Calculated properties

Formula	Space group	System	Functional	Volume [Å3/atom]
monoclinic Sn₃WSSe₇	Pm	-	rVV10	26
monoclinic Rb₂TlInBr₄	P2/m	-	MACE-MPA-0 (machine-learned potential)	41
trigonal Mg₃Sn₃S₄Se₂	P3m1	-	PET-OMat-S (machine-learned potential)	22
MgZn2SeTe2	P3m1	-	MS-PBEl	29
tetragonal In₂GeS	I4̄2d	-	BEEF-vdW	30
cubic TiAuGa	F4̄3m	-3.6% biaxial strain in the (001) plane	DFT-PBEsol	18
cubic LiTiRhSi	F4̄3m	-	DFT (LDA)	13
orthorhombic Ti₆Nb₂VZn₃	Cmmm	-1.2% biaxial strain in the (001) plane	DFT-HSE06	16
rhombohedral Sc₅InAlN₇	R3m	-	PET-OMat-S+D3(BJ) (machine-learned potential)	11
tetragonal RbNaMg₂P₂	P4mm	-	LDA+SOC	23
monoclinic Tl₂PbI₄	C2/m	-	N12	44
Cs2NaGaH6	Fm-3m	-	PET-MAD-S 1.6+D3(BJ) (machine-learned potential)	16